{"compound": "orthorhombic Nd2US5", "space_group": "Pnma, #62", "method": "r2SCAN", "K0 [GPa]": 77}